Sb-for-Ti substitution in amorphous TiB2 (mean over sites) was studied in r²SCAN (remark: a learned potential made the glass), where its q_Bader(Sb) equals 0.29 e, its Bader atomic volume of Sb equals 18.2 Å³, its magnetic moment per Sb atom equals 0 Bohr magnetons and its shortest Sb–X distance (X = any atom) equals 2.37 Å.